We ran DFT (r2SCAN) on K4FeTe3 (Pnma) and found that its E_f is -0.97 eV/atom.